crystal, space group, system, theory, result
CaMgAg4, F-43m, "Au substituting for Mg, 1 in 4", LDA, D(E) averaged from about 0.4 eV below to about 0.4 eV above EF 0.465 states/eV per atom
tetragonal Cu1 Hf1 Ni2, "I4/mmm, no. 139", -, HSE06, D(E) averaged from about 0.2 eV below to about 0.2 eV above EF 0.295 states/eV per atom; mean Fermi speed 6.292 10⁵ m/s